With r²SCAN-L, we obtain for CdBa in Pm$\bar{3}$m, #221 a N(E) within ~0.2 eV of E$_F$ of 0.780 states/eV per atom and a mean magnitude of the group velocity on the Fermi surface of 5.843 10⁵ m/s. With DFT (r2SCAN), we obtain for the (100) surface of VW8 in I4/mmm (9.4 Å film) a N(E) within ~0.2 eV of E$_F$ of 0.735 states/eV per atom. Calculations on a (100)-oriented surface of ZnCoRhTa in I$\bar{4}$m2, #119 (8.0 Å thick film) with DFT-PBEsol yield a N(E) within ~0.2 eV of E$_F$ of 0.771 states/eV per atom. With r²SCAN+SOC, we obtain for a (101)-oriented surface of Pd$_2$La$_2$Ca in P4/mbm, #127 (12.7 Å thick film) a N(E) within ~0.2 eV of E$_F$ of 0.882 states/eV per atom. With OFR2, we obtain for PbPd$_2$Sc in Fm$\bar{3}$m, #225 a N(E) within ~0.2 eV of E$_F$ of 0.468 states/eV per atom and a mean magnitude of the group velocity on the Fermi surface of 5.608 10⁵ m/s. With DFT (r2SCAN), we obtain for a (110)-oriented surface of Sc$_8$Y in I4/mmm, #139 (13.8 Å thick film) a N(E) within ~0.2 eV of E$_F$ of 2.314 states/eV per atom. With hybrid DFT (HSE06), we obtain for the (001) surface of Sr2Ag in C2/m (15.0 Å film) a N(E) within ~0.2 eV of E$_F$ of 0.680 states/eV per atom. With HISS, we obtain for PtHf$_6$Se$_2$ in P$\bar{6}$2m, #189 a N(E) within ~0.2 eV of E$_F$ of 0.352 states/eV per atom. Calculations on tetragonal CeC$_2$ in I4/mmm, #139 with hybrid DFT (HSE06) yield a N(E) within ~0.2 eV of E$_F$ of 0.565 states/eV per atom and a mean magnitude of the group velocity on the Fermi surface of 3.756 10⁵ m/s. Calculations on a (10$\bar{1}$0)-oriented surface of Al$_6$Zn$_3$La$_2$ in P$\bar{6}$2m, #189 (13.4 Å thick film) with mBEEF yield a N(E) within ~0.2 eV of E$_F$ of 0.490 states/eV per atom. Calculations on Ti in R$\bar{3}$m, #166 with optB86b-vdW yield a N(E) within ~0.2 eV of E$_F$ of 1.282 states/eV per atom and a mean magnitude of the group velocity on the Fermi surface of 2.661 10⁵ m/s. With DFT-PBEsol, we obtain for a (010)-oriented surface of PtMoHf$_2$Si$_2$ in Pmn2$_1$, #31 (13.4 Å thick film) a N(E) within ~0.2 eV of E$_F$ of 0.623 states/eV per atom. With r²SCAN+D3(BJ), we obtain for a (100)-oriented surface of Pt$_7$ZrGe$_2$ in I4/mmm, #139 (8.0 Å thick film) a N(E) within ~0.2 eV of E$_F$ of 0.425 states/eV per atom. With DFT-PBEsol, we obtain for the (100) surface of SrCuZn3 in Cmcm (6.0 Å film) a N(E) within ~0.2 eV of E$_F$ of 0.539 states/eV per atom. With WC, we obtain for a (100)-cut slab of Al$_3$ZnTi$_2$ (≈8-Å-thick layer, indices in the ordered crystal's lattice basis) a N(E) within ~0.2 eV of E$_F$ of 0.620 states/eV per atom. With DFT (r2SCAN), we obtain for the (110) surface of Y4Ag3Zn in P4/mmm (12.6 Å film) a N(E) within ~0.2 eV of E$_F$ of 0.815 states/eV per atom.